Simulation summary

Formula & Space group & Case & Method & Remark & Result \\
\hline
Sc3RuC4 & C2/m, #12 & crystal structure from r²SCAN, cell edges b, c, a in order of increasing length & r2SCAN + SOC + Boltzmann transport with a constant mean free path & the same calculation in r2SCAN missed its lab check; the mean Hall coefficient's sign depends on the scattering that is assumed; so anisotropic that a polycrystal's value can lie far from the mean & ordinary weak-field Hall coefficient at 295 K (negative if electron-like) (averaged over directions) 0.279 ×10⁻¹⁰ m³/C \\
HfO2 on Al2O3 (both amorphous) & - & O atom (bonded to 1 Al at 1.75 Å and 2 Hf at 2.08 to 2.13 Å; 2.1 Å from the defect's centre; 0.6 Å into the amorphous Al2O3 from the interface) at an O vacancy (charge +2; 1.9 Å into the amorphous Al2O3 from the interface) in a stack & HSE06 ΔSCF & atoms' shifts narrowly missed their lab check; one small model of the interface; includes a wider rearrangement of the stack & core-level O 1s binding-energy shift (relative to the same atom without the defect) 0.31 eV \\
amorphous Si3N4 with 4.3 NH2 and 4.3 NH per nm², carrying the product of Ru(dmbd)(CO)3 → Ru(dmbd)(CO)2* + CO & - & reaction Ru(dmbd)(CO)2* + H2 → Ru(dmbd)(CO)(H2)* + CO (with the co-reactant's H-H bond parted), in-plane cell area 1.16 nm², pressure of the gas 10 Pa & transition-state theory on r2SCAN+rVV10 & not checked against measurements; its edge-sharing tetrahedra may be unusually reactive; one patch of a glass that a learned potential made; the ligand could probably leave far faster unaided; the slab has a lower form; with estimated vibrations & log10 of the prefactor of the reaction from the adsorbed state in s⁻¹ (250 °C) 10.7; log10 of the rate constant of the reaction from the adsorbed state in s⁻¹ (250 °C) -9.6 \\
gas-phase dissociation ZrCpMe3⁻ → ZrCpMe2⁻ + CH3 & - & - & ωB97M-V//ωB97X-D3(BJ) & not checked against measurements; a ground state's spin is unsure & dissociation energy at 0 K 2.88 eV \\
dissociation of adsorbed CH3CH2C into adsorbed CH3CHC and H on Ir(211) & - & - & rev-vdW-DF2 & not checked against measurements & reaction energy (each species adsorbed separately) -0.26 eV \\
V_O defect in amorphous In-Ga-Zn oxide, In/Ga/Zn = 1/1/2 & - & mean over O sites coordinated by 2 In and 1 Ga & r2SCAN & a learned potential made the glass; not checked against measurements & energy relative to the average O site (charge +2) 0.19 eV \\
substitutional Zn on the Mo site at the (112)[1-10] symmetric tilt grain boundary of C11b MoSi2 & - & areal solute density 1.22 atoms/nm² & RPBE & not checked against measurements & segregation energy from the same sort of site in bulk MoSi2 (negative if bound) (most stable site) -1.03 eV \\
amorphous-phase In2O3 & - & In atom (bonded to 6 O; 3.67 Å from the defect) at interstitial H (charge -1; as H on metal; nearest metals In at 1.9 Å, In at 2.0 Å, In at 2.8 Å, In at 2.8 Å and In at 3.3 Å) & r2SCAN & such values missed their lab check, which had only other elements; a learned potential made the glass; usually not the lowest form at this charge & quadrupole coupling C_Q of ¹¹⁵In -101 MHz; field-gradient asymmetry η 0.16 \\
acid dissociation [Cu(OH)(H2O)] ⇌ [Cu(OH)2]⁻ + H⁺ in water & - & - & PBE0-D3(BJ)/SMD//B3LYP-D4 with 12 explicit outer waters & the same calculation in ωB97M-V/SMD missed its lab check; the method's mean absolute error on like measurements is 2.2 log units & pKa at 25 °C 9.6 \\
beta-carborundum & - & Ti substitutional on C (Ti_C), +2 charge state, Ti relaxes to an interstitial-like position next to the vacated site, phonon scattering by free carriers not included & r2SCAN + T-matrix and Boltzmann transport & this method missed its lab check on dopants that give free carriers; the defect's scattering is probably a little low; may not be converged in the phonon mesh; rough, as it's largely extrapolated to long waves & lattice thermal conductivity at 300 K (1e21 defects/cm³) 77.6 W/(m K) \\
m-hafnium dioxide & - & Sn substitutional on Hf (Sn_Hf), energetically preferred configuration in each charge state & DD-r2SCAN & not checked against measurements & lowest principal value of the elastic dipole (positive if it expands the crystal) (charge 0) -3.0 eV; middle principal value of the elastic dipole (positive if it expands the crystal) (charge 0) -0.5 eV; highest principal value of the elastic dipole (positive if it expands the crystal) (charge 0) 2.0 eV \\
low-density amorphous structure of InGaZnO4 at 4.75 grams per cubic centimetre & - & Zn atom (bonded to 4 O; 3.01 Å from the defect) at an O vacancy holding two H (charge 0; as two H on metals; the missing O was bonded to 1 In and 3 Zn; nearest metals Zn at 1.9 Å, In at 2.0 Å, Zn at 2.1 Å, Zn at 2.9 Å and Zn at 3.1 Å) & LAK on r2SCAN geometries & such values missed their lab check; a learned potential made the glass & quadrupole coupling C_Q of ⁶⁷Zn 9.2 MHz \\
monoclinic (P21/c) Hf0.5Zr0.5O2 with uncompensated vacancies on 1.56% of the O sites & - & clamped to the polar phase's (001) plane at -2% biaxial strain, in its own lowest orientation, one quasi-random Hf16Zr16O63 cell & LDA & not checked against measurements & shortest edge of the pseudocubic cell 4.897 Å; middle edge of the pseudocubic cell 5.093 Å; longest edge of the pseudocubic cell 5.293 Å \\
cubic gallium(III) antimonide & - & H interstitial migration, path: the lowest for long-range travel, charge +1 & r2SCAN & a rival form or path lies close; not checked against measurements & migration barrier at a hydrostatic volume change of -1.5% 0.531 eV; migration barrier at a hydrostatic volume change of +1.5% 0.583 eV; migration barrier at -2% biaxial strain in the (001) plane in the most favourable orientation 0.490 eV; migration barrier at +2% biaxial strain in the (001) plane in the most favourable orientation 0.543 eV; migration barrier at -1% strain under uniaxial stress along [110] in the most favourable orientation 0.550 eV; migration barrier at +1% strain under uniaxial stress along [110] in the most favourable orientation 0.560 eV \\
polar orthorhombic (Pca21) HfO2 with Mg on 6.25% of the cation sites and compensating vacancies on 3.12% of the O sites & - & (111) film, equibiaxial strain +2%, one SQS realization, cell contents Hf30Mg2O62 & r2SCAN+rVV10 & - & effective coordination number of Mg 4.8; mean bond length of Mg 2.067 Å; effective coordination number of Hf 6.5; mean bond length of Hf 2.133 Å; effective coordination number of O 3.4; mean bond length of O 2.131 Å \\
the Σ73 (661)[1-10] symmetric tilt grain boundary in fcc Cu & - & - & r2SCAN & - & radius of the largest interstitial hole, to the nearest nucleus 1.95 Å \\
bare Co(0001) & - & reaction [C4H7O]* + HfCl4 → Cl* + [C4H7O]HfCl3* at a full inhibitor layer of butanal (bound by butanal → C4H7O* + ½ H2; 6.1 per nm²), 1.47 nm² cell & r2SCAN+rVV10 & not checked against measurements; a higher saddle may lie on the way; the top may be a constrained point on the way into the layer & transition-state energy (relative to the separated reactants) 2.34 eV \\
CH2NH adsorbed on Si-terminated NiSi2(111) & - & - & r2SCAN+rVV10//rev-vdW-DF2 & the same calculation in rev-vdW-DF2 missed its lab check on binding energies & harmonic free energy of adsorption at 10 Pa (200 °C) -0.26 eV; harmonic free energy of adsorption at 10 Pa (300 °C) 0.01 eV; harmonic free energy of adsorption at 10 Pa (400 °C) 0.27 eV \\
gaseous SiCl3(NH3) & - & name: amminetrichlorosilicon & binary-encounter-Bethe (BEB) theory on Hartree-Fock orbitals with an ωB97M-V threshold & not checked against measurements & peak total electron-impact ionization cross section 15.4 Å²; electron energy at the peak of the ionization cross section 70 eV \\
initially bare TiN(100), after replacing 1.4 N per nm² by O & - & removal of one surface atom as NO(g), 0.71 nm² cell & r2SCAN+rVV10 & not checked against measurements; an upper bound & removal energy (at the easiest site found, with any ligands taken from the surface) 10.19 eV \\
bcc niobium metal & - & Pt on a lattice site (Pt_Nb) & RPBE & the same calculation in PBEsol missed its lab check & isotropic principal value of the elastic dipole (positive if it expands the crystal) -4.5 eV \\
Lu2Zn17 & R-3m, #166 & r2SCAN-optimized geometry & r2SCAN + SOC & - & ballistic conductance per area (across the (0001) plane) 0.395 ×10¹⁵ S/m²; ballistic conductance per area (across the (10-10) plane) 0.388 ×10¹⁵ S/m²; ballistic conductance per area (across the (11-20) plane) 0.384 ×10¹⁵ S/m²; ballistic conductance per area (across the (10-11) plane) 0.395 ×10¹⁵ S/m² \\
a single Mo adatom on Pd(100) & - & - & PBEsol & functionals disagree on its spin & distance to the nearest Pd atom (at the easiest hop's saddle) 2.26 Å; height above the clean surface's outermost atom (at the easiest hop's saddle) 1.47 Å; Bader charge (at the easiest hop's saddle) 0.76 e; magnitude of its Hirshfeld spin moment (at the easiest hop's saddle) 1.85 μB \\
Mo3Ni2N & P4132, #213 & r2SCAN-optimized geometry & r2SCAN + SOC + Boltzmann transport with a constant relaxation time & the same calculation in r2SCAN missed its lab check on Hall coefficients for a constant mean free path; may not be converged & ordinary weak-field Hall coefficient at 295 K (negative if electron-like) 2.69 ×10⁻¹⁰ m³/C \\
the gas-phase dissociative ionization e⁻ + ZrCl4(NMe3) → ZrCl3(NMe3)⁺ + Cl + 2 e⁻ & - & - & ωB97M-V//ωB97X-D3(BJ) & not checked against measurements & thermochemical threshold energy at 0 K 10.49 eV \\
gaseous LaH2(NH2) & - & name: amidodihydridolanthanum & binary-encounter-Bethe (BEB) theory on Hartree-Fock orbitals with an ωB97M-V threshold & not checked against measurements; Hartree-Fock's electronic state may differ from DFT's & electron-impact ionization rate coefficient (Maxwellian electrons, kT = 2 eV) 7.6e-16 m³/s; electron-impact ionization rate coefficient (Maxwellian electrons, kT = 3 eV) 4.7e-15 m³/s; electron-impact ionization rate coefficient (Maxwellian electrons, kT = 5 eV) 2.3e-14 m³/s; electron-impact ionization rate coefficient (Maxwellian electrons, kT = 10 eV) 9e-14 m³/s \\
a (110) superlattice of perovskite SrTiO3 and SrHfO3 & - & 1 and 1 cation planes in turn, stress-free, space group P21, pseudocubic axes a ≤ b, single domain at 0 K and fixed strain & PBEsol & the same calculation in r2SCAN+rVV10 missed its lab check; the cell is polar, so this may be a frozen ferroelectric's response; omits the quantum motion that keeps real SrTiO3 non-polar & permittivity between fields of ±1 MV/cm (normal to the layers) 56.0; polarization induced by 1 MV/cm (normal to the layers) 4.87 μC/cm²; energy density stored at 1 MV/cm (normal to the layers) 2.43 J/cm³ \\
amorphous oxide with a metal composition of In:Ga:Zn = 2:1:3 & - & In atom (bonded to 5 O; to 6 O without the defect; 2.22 Å from the defect) at an O vacancy (charge 0; the missing O was bonded to 2 In, 1 Ga and 1 Zn; nearest metals In at 1.9 Å, In at 2.2 Å, Ga at 2.4 Å, Zn at 3.0 Å and Zn at 3.4 Å) & r2SCAN & not checked against measurements; a learned potential made the glass; includes a lasting rearrangement of the glass; with the core hole its sign may differ & initial-state In 1s binding-energy shift (relative to its element's mean in the defect-free film) 0.55 eV; initial-state In 1s binding-energy shift (relative to the same atom without the defect) 0.35 eV \\
clean (111) surface of copper in comparison with amorphous SiO2 bearing 4.1 OH per square nanometer & - & initial uptake of tetrakis(dimethylamido)hafnium after the inhibitor pivalic acid (100 Pa; a layer with a one-molecule gap in each cell wherever it stays), at 10 Pa precursor & transition-state theory on r2SCAN+rVV10 (no better than guessing on published processes) & this method missed its lab check on sticking probabilities; first steps on ideal surfaces, not a film's selectivity; one patch of a glass that a learned potential made; the limits are for a further step that takes 1 s or no time; the slab has a lower form; this approach missed its lab check on selectivity; uptake on Cu(111) is rough; uptake on SiO2 is rough & lower limit of log10 of the uptake rate on Cu(111) over that on SiO2 (150 °C) -4.0; upper limit of log10 of the uptake rate on Cu(111) over that on SiO2 (150 °C) 3.1 \\
single gas-phase pair of neutral H and Ni atoms & - & lowest-energy state found, with respect to the isolated atoms & scalar-relativistic CCSD(T) & not checked against measurements; less sure, as one determinant describes the pair poorly & interaction energy (1.1 Å apart) -0.952 eV; interaction energy (1.2 Å apart) -1.758 eV \\
H interstitial at the CoSi2(111)/3C-SiC(111) coincidence interface with both sides Si-terminated & - & interfacial solute density of one atom per 1.10 nm², 9:13 surface cells in coincidence at 13.9°, SiC side strained by 1.5% and 1.5% & r2SCAN & not checked against measurements; an idealized interface, with no sites tried inside the SiC & segregation energy from an interstitial site in bulk CoSi2 (negative if bound) (most stable site) -1.13 eV \\
Cl atom elimination upon electron attachment to isolated C2HCl3 yielding CCl2CH⁻ as fragments held weakly together & - & parent molecule: trichloroethylene & r2SCAN-D4//ωB97X-D3(BJ) & not checked against measurements & thermochemical threshold energy at 0 K 1.16 eV \\